DFT results

Calculations on hexagonal SiO2 (P6222) with PET-OMAD-S (machine-learned potential) yield an energy relative to the P3121 phase of 8.83 meV/atom. With PET-OMat-S (machine-learned potential), we obtain for cubic Se (Pm-3m) (remark: doubtful: it includes the strain energy of another functional's geometry) an energy relative to the P3121 phase of 155.8 meV/atom.